DFT results

| formula | symmetry | case | method | remark | result |
|---|---|---|---|---|---|
| TiWC | P3m1 | - | r2SCAN | - | volume 12.5 Å³/atom |
| NbAl | Cmmm | - | PBEsol | - | transverse speed of sound in a polycrystal 3.550 km/s; elastic Debye temperature 462.8 K |
| Sr2HfSnO6 | P4/mmm | - | HSE06@PBE | - | calculated band gap 4.49 eV |
| ordered Hf0.25Zr0.75C | C2/m | +1.5% biaxial strain in the (010) plane | PBE | - | longest distance from Zr to its first shell of neighbours 2.395 Å; strain normal to the (010) plane -0.758 % |
| Sc3InAlN5 | R3m | +3.6% biaxial strain in the (0001) plane, other dimensions held | PET-OMat-S (machine-learned potential) | - | energy relative to the unstrained cell 41.69 meV/atom; mean in-plane stress, positive in tension 15.31 GPa |
| Ag2VNbO6 | R3 | on the lattice of Ag2TaNbO6 | PBE0 | - | calculated smallest direct gap 3.799 eV |
| sodium niobate | R3m | -1.5% biaxial strain in the (0001) plane | PBE | doubtful | mean distance to the nearest neighbour 2.019 Å; shortest distance from O to its first shell of neighbours 1.887 Å |
| rock-salt ScP | Fm-3m | - | PBE | - | bulk modulus 98 GPa |